the reaction CHC(O)CF2O* → CHC(O)CFO* + F* on Cu(111)
functional: rev-vdW-DF2
length of the breaking C-F bond in the transition state: 1.66 angstrom
ν‡ (magnitude of the imaginary frequency, fixed slab): 106 1/cm
net adsorbate charge at the transition state from Bader analysis: -1.54 e
ZPVE correction to the forward barrier height: -0.03 eV

product adduct in the gas-phase ligand-exchange reaction of ReCl$_5$ with AlH$_3$ to give ReHCl$_4$ and AlH$_2$Cl, on the triplet surface
functional: r²SCAN-D4//ωB97X-D3(BJ)
remark: not checked against measurements; strong spin-orbit coupling is left out
ΔH(298 K) relative to separated reactants: -274.1 kJ mol⁻¹

a-Al$_2$O$_3$, one He atom, transition state at the bottleneck of one cell, ring of 5 Al and 5 O atoms, centered 1.58 Å from the nearest atom of the unperturbed glass, shortest He–Al distance 1.74 Å
functional: r²SCAN+rVV10
remark: a learned potential made the glass; bonds of the glass change
maximum guest harmonic frequency in the frozen-host approximation: 970 1/cm
2nd highest harmonic vibrational wavenumber of the guest in the rigid glass: 550 1/cm

hydroxylated α-cristobalite SiO$_2$(101) with 4.9 single silanols per nm², reaction O-Hf(NEtMe)3* + tBuOH → O-Hf(NEtMe)2(OtBu)* + HNEtMe (co-reactant's ligand exchange; following O-H* + Hf(NEtMe)4 → O-Hf(NEtMe)3* + HNEtMe; the grafted Hf is bonded to one O and one OH of the surface), 1.63 nm² slab cell
functional: r²SCAN+rVV10
zero-point energy correction to the activation energy from the adsorbed state: -0.07 eV
ΔZPE of the transition state relative to the separated reactants: -0.05 eV
zero-point correction to E$_{ads}$ before reaction: 0.03 eV
ZPE correction to the reaction energy, separated reactants → separated products: 0.00 eV

non-crystalline SiBCN with 8 atom % H (represented by Si$_{28}$B$_{24}$N$_{54}$C$_8$H$_{10}$), one CO molecule, one cell's bottleneck, 3 Si/4 B/1 C/6 N ring, center 1.56 Å from nearest pristine-glass atom, min. contact 1.86 Å (O–H)
functional: transition-state theory on r²SCAN+rVV10
remark: not checked against measurements; the glass is a bond-switching model; for the intact gas, which may also react with the glass; uncertain by an order of magnitude or more; a real film may be far more permeable
log10 of that cell's dilute-gas permeability in mol/(m s Pa) at 200 °C: -34.4
log10 of that cell's dilute-gas permeability in mol/(m s Pa) at 400 °C: -28.9

H atom loss from gaseous RuH(CO) to form Ru(CO)
functional: r²SCAN-D4//ωB97X-D3(BJ)
remark: not checked against measurements
bond cleavage energy at 0 K: 2.84 eV

decomposition of adsorbed CHOH to adsorbed CH and adsorbed OH on the Mo(111) surface
functional: harmonic transition-state theory on r²SCAN+rVV10//rev-vdW-DF2
remark: the same calculation in rev-vdW-DF2 missed its lab check on barriers
log10 of the forward rate constant in s⁻¹ at 200 °C: 11.1
log10 of the forward rate constant in s⁻¹ at 300 °C: 11.5
log10 of the forward rate constant in s⁻¹ at 400 °C: 11.9
log10 of the backward rate constant in site⁻¹ s⁻¹ at 300 °C and unit coverages: -6.0

a-GaZnO (Ga:Zn = 1:2), Ga atom (bonded to 4 O; 3.64 Å from the defect) at interstitial H (charge -1; as a hydroxyl; nearest metals Ga at 2.3 Å, Zn at 2.3 Å, Zn at 2.4 Å, Zn at 2.6 Å and Zn at 2.7 Å)
functional: HSE06 on r²SCAN geometries
remark: such values missed their lab check; a learned potential made the glass; metals trap two of the electrons, and in HSE06 such forms are almost never as stable as charge +1; includes a lasting rearrangement of the glass
⁷¹Ga QCC (C_Q): -14.2 MHz

step Ta(CH$_3$)$_3$Cl$_2$* + H* → Ta(CH$_3$)$_2$Cl$_2$* + CH$_4$* on Al$_3$Ta(110) with Al termination
functional: harmonic transition-state theory on r²SCAN+rVV10//rev-vdW-DF2
remark: the same calculation in rev-vdW-DF2 missed its lab check on barriers
log10 of the backward rate constant in site⁻¹ s⁻¹ at 300 °C and unit coverages: -12.0

CN* on Si-terminated NbSi$_2$(10$\bar{1}$2)
functional: rev-vdW-DF2
shortest C–Nb bond length between adsorbate and surface: 2.11 angstrom
shortest N–Si bond length between adsorbate and surface: 1.86 angstrom
shortest N–Nb bond length between adsorbate and surface: 2.29 angstrom
intramolecular C–N bond length of the adsorbed species: 1.26 angstrom

the gas-phase ligand exchange SiH(CH3)3 + SiH2Cl2 → SiCl(CH3)3 + SiH3Cl
functional: ωB97X-D3(BJ)
length of the newly formed Si–Cl bond in the first product: 2.08 angstrom
Mayer bond order between the newly bonded Si and Cl atoms in the first product: 1.09
charge on Si in the first product from Hirshfeld population analysis: 0.39 e
length of the new silicon–hydrogen bond in the second reaction product: 1.48 angstrom
Mayer's bond order for the new silicon-hydrogen bond in the second-listed product: 0.95
Si Hirshfeld charge (product 2): 0.34 e

B32 LiZn
functional: r2SCAN
remark: not checked against measurements
e-ph coupling constant: 0.444
transport electron-phonon coupling constant λ$_{tr}$: 0.435
logarithmically averaged phonon energy ħω_log: 16.8 meV